| formula | case | method | local spin population from Voronoi analysis [electrons] | d contribution to the site's PAW-sphere spin magnetisation [electrons] |
|---|---|---|---|---|
| hafnon (hafnium silicate) | substitutional titanium on the hafnium site, charge -2, spin 1, about Cs symmetry, nucleus: Hf with 8 O at 2.06 to 2.36 Å, 3.51 Å from the atom with the most spin | hybrid DFT (HSE06) | 0.004 | 0.004 |